(001) rs-SrO/rs-BaO SL, 3 and 1 cation planes in turn, stress-free by r2SCAN+rVV10 (remark: not checked against measurements) -> energy relative to 0.75 rock-salt SrO + 0.25 rock-salt BaO 64.3 meV per formula unit